First-principles data

formula & symmetry & case & theory & remark & result \\
\hline
4H-SiC & P63mc & interstitial Ta, 4H polytype, charge +3 & HSE06 & from a small supercell, whose images affect the defect strongly & on-site force constant of Ta along the softest direction 36.2 eV/Å²; Ta self-force constant in the principal direction of intermediate stiffness 40.4 eV/Å²; maximum principal value of the onsite force-constant tensor Φ$_{ii}$ of the tantalum atom 43.9 eV/Å² \\
amorphous gallium zinc oxide with an atomic Ga:Zn ratio of 2:1 & - & 11 non-hydroxyl O atoms (those within 4 Å of the defect) at interstitial H (charge +1; as a hydroxyl; nearest metals Ga at 2.4 Å, Zn at 2.5 Å, Zn at 2.6 Å, Ga at 2.7 Å and Ga at 3.0 Å) & r²SCAN & not checked against measurements; a learned potential made the glass; includes a lasting rearrangement of the glass; without the cell's charged background, about 0.2 eV higher per unit of positive charge & mean initial-state O 1s core-level shift (CLS) in binding energy vs. the same atoms without the defect -0.05 eV \\
monoclinic ZrO2 & P21/c & N on O's site next to Sr on Zr's site, charge +2, spin 1/2, on the O site with 3 Zr at a mean 2.09 Å, about C1 symmetry, nucleus: N with 2 O at 1.34 to 1.36 Å and 2 Zr at 2.41 to 2.63 Å, part of the defect and with the most spin & HSE06 & - & isotropic ¹⁴N hfcc 41.1 MHz; ¹⁴N anisotropic hyperfine constant b (A∥ = a + 2b) 40.1 MHz; C$_Q$(¹⁴N) 4.95 MHz; asymmetry of the EFG tensor 0.40; atomic spin population (Voronoi partitioning) 0.645 electrons; spin-up minus spin-down s occupation in the atom's PAW sphere 0.022 electrons \\
AlN (aluminium nitride) & - & Ti-Ge pair (Ti$_\text{Al}$–Ge$_\text{Al}$), charge -1, spin 1/2, about Cs symmetry, nucleus: N with 3 Al at 1.86 to 1.88 Å and 1 Ti at 2.06 Å, 2.06 Å from the atom with the most spin, mean of 2 alike & PBEsol on HSE06 geometries & - & isotropic ¹⁴N hfcc -1.10 MHz; ¹⁴N anisotropic hyperfine constant b (A∥ = a + 2b) 1.16 MHz; C$_Q$(¹⁴N) -0.52 MHz; atomic spin population (Voronoi partitioning) 0.028 electrons \\
Al$_2$O$_3$ on the cation-terminated In$_{0.5}$Ga$_{0.5}$As(001) surface & - & Ga atom (bonded to 1 F at 1.79 Å, 1 O at 1.89 Å and 2 As at 2.45 to 2.54 Å; bonded to the added F; 0.6 Å into the In0.5Ga0.5As from the interface) at a Ga dangling bond (backed by two As and one O) with added F (charge 0; 0.1 Å into the In0.5Ga0.5As from the interface) in a stack & r²SCAN ΔSCF on HSE06 geometries & atoms' shifts narrowly missed their lab check; one small model of the interface; the alloy is an ordered stand-in & E$_B$(Ga 2p, with defect) − E$_B$(Ga 2p, same atom without defect) 0.25 eV \\
In dangling-bond defect (2 As + 2 O backbonds) at the Al$_2$O$_3$/InAs(001) interface with In termination & - & 1.0 Å into the InAs from interface 1, the upper cation-terminated (001) face of InAs against Al2O3, total charge 0, reaction: In-H → bare In + H in a nearby bond & HISS + transition-state theory with a kT/h prefactor & one path at one site in one model; the atom ends bonded to another, not bare; the bonds that change differ from those named; an end point may not be fully relaxed; more than one step, with one saddle converged; HSE06 and r2SCAN have different tops; not checked against measurements & base-10 logarithm of the reverse rate constant (s⁻¹) including zero-point energy at 125 °C -0.4; base-10 logarithm of the reverse rate constant (s⁻¹) including zero-point energy at 400 °C 5.3 \\
Si (elemental silicon) & - & Ni-Ga pair (Ni$_\text{i}$–Ga$_\text{Si}$), spin-polarized, total moment 1 μB at charge state 0 and 0 μB at charge state -1 & HSE06 & - & mass-weighted displacement ΔQ between charge states 0 and -1 2.04 amu^½ Å; maximum displacement of any atom between the q = 0 and q = -1 geometries 0.24 Å \\
Ta diffusion along the (21-31) twin boundary in hcp Ru & - & - & RPBE & the same calculation in r2SCAN missed its lab check & substitutional tantalum energy relative to the most stable tantalum state there 0.00 eV; energy difference between the substitutional Ta–vacancy pair on Ru sites and the most stable state of Ta there 0.97 eV; energy difference between the Ta interstitial or interstitialcy and the most stable state of Ta there 1.43 eV \\
hydroxylated m-HfO$_2$(001) surface at a bridging OH coverage of 7.6 nm⁻² & - & band of the O-H stretch of OH bonded to two Hf (one mode per cell) at the reacting site before the step O-H* + O-HfCl3* → (O)2HfCl2* + HCl (earlier: HfCl4 binds at O-H and loses Cl as HCl; one surface proton had also moved), in-plane cell area of 1.1 nm² & PBEsol & such values missed their lab check in r2SCAN+rVV10 & harmonic normal-mode frequency 3726 cm⁻¹ \\
bimolecular gas-phase exchange WO$_2$Cl$_2$ + BBr$_3$ → WO$_2$BrCl + BBr$_2$Cl & - & - & CCSD(T)//ωB97X-D3(BJ) & not checked against measurements & enthalpy change from reactants to products at 298 K -13.2 kJ/mol \\
reaction Ru(dmbd)(CO)3* → Ru(CO)3* + dmbd* on Al-terminated RuAl(100) precovered with 22.3 Ru per nm² & - & 1.61 nm² cell, dmbd: 2,3-dimethylbutadiene & RPBE//rev-vdW-DF2 & the surface itself rearranges; may include the slab's own magnetism; the layer rearranges into a higher form than its reference, and a lower one may exist; the search may have missed a lower arrangement of the layer; no saddle was found on the path; it binds differently on the clean surface; the clean surface's value is doubtful & ΔE$_{max}$ of the proposed path (covered − clean surface, gas-phase reference) -2.75 eV \\
amorphous indium gallium oxide with an atomic In:Ga ratio of 1:2 & - & O atom (bonded to 2 In and 1 Ga; 3.56 Å from the defect) at an O vacancy (charge 0; the missing O was bonded to 2 In and 1 Ga; nearest metals In at 1.8 Å, Ga at 1.8 Å, In at 2.5 Å, Ga at 3.6 Å and Ga at 3.6 Å) & LAK on r²SCAN geometries & such values missed their lab check; a learned potential made the glass & ¹⁷O NMR quadrupolar coupling parameter C_Q 4.84 MHz \\
amorphous In-Ga-Zn-O (In:Ga:Zn = 2:3:1) & - & Ga atom (with a share of the trapped electrons; neighbours O at 1.88, 1.91 and 1.96 Å; nearest metal In at 2.65 Å; 3.05 Å from the defect) at interstitial H (charge -1; as a hydroxyl; nearest metals Ga at 2.4 Å, Zn at 2.6 Å, In at 2.8 Å, Ga at 3.0 Å and Ga at 3.1 Å) & r²SCAN & a learned potential made the glass; metals trap two of the electrons, and in HSE06 such forms are almost never as stable as charge +1; includes a lasting rearrangement of the glass & gain ΔN$_s$ in sphere-integrated s-state occupation, referenced to the same atom in the defect-free system 0.09 \\
(0001)-oriented wurtzite Zn$_{0.67}$Mg$_{0.33}$O between shorted (111)-oriented copper electrodes & - & 8 cation monolayers, alloy ordered with zigzag chains of the minor cation, misfit taken up by straining the fcc Cu, atomically abrupt interfaces, no domain walls, numbering starts at the interface with negative polarization charge & r²SCAN+rVV10 & not checked against measurements & average Bader charge of the cations in cation plane 7 1.40 e; average Bader charge of the cations in cation plane 8 1.26 e \\
gas-phase reaction of (1,3-butadiene)(cyclopentadienyl)rhodium with CH$_3$OH to form Rh(CH$_2$CHCHCH$_2$)(CH$_3$O) and cyclopentadiene & - & - & PW6B95-D3(BJ)//ωB97X-D3(BJ) & the same calculation in ωB97M-V missed its lab check on activation energies; the saddle lies below the separated products & activation enthalpy ΔH‡ at 298 K for the singlet pathway from isolated reactants 139.5 kJ/mol \\
rutile germanium oxide & - & W atom occupying a Ge lattice site, spin-polarized, total moment 0 μB at charge state +2 and 1 μB at charge state +1 & HISS & such barriers missed their lab check, and real ones can be far lower & classical electron trapping barrier from configuration-coordinate potential energy curves, defect charge +2 before capture 1.17 eV; Marcus activation energy for electron capture by the defect in charge state +2 1.17 eV; E$_b$,p (classical, CC diagram, q = +1 before capture) 0.28 eV; Marcus-theory energy barrier to hole capture, initial charge +1 0.25 eV \\